Compound, Symmetry, Case, Method, Remark, Surface energy [J/m²]
PdCu₂Sn₄(101̄1) slab, "R3̄m, #166", slab thickness = 7.3 Å, rMS-RPBEl, doubtful: it includes the strain energy of another functional's geometry, 0.7